DFT results

wurtzite AlSb [P63mc, hexagonal], (11-20) facet, film thickness 13.0 Å | PBEsol | computed lowest direct bandgap: 1.150 eV [expt.: bulk AlSb (zincblende, F-43m): smallest direct gap = 2.3 eV (295 K, critical point E0, electroreflectance)]